Simulation summary

compound	case	theory	⁶⁹Ga quadrupolar coupling constant CQ [MHz]	net spin within the atom's Voronoi cell [electrons]
wurtzite GaN	Li dopant on a Ga site complexed with a Ge dopant on a Ga site, charge 0, spin 1/2, about Cs symmetry, nucleus: Ga with 4 N at 1.94 to 1.96 Å, 4.36 Å from the atom with the most spin, mean of 2 alike	DD-PBE0 on HSE06 geometries	2.90	0.001